1. tetragonal ScLaSi (P4/nmm, no. 129): mBEEF energy of formation -0.61 eV/atom
2. rhombohedral PtCa2Se (R-3m, no. 166): evGW0@r2SCAN computed band gap 1.58 eV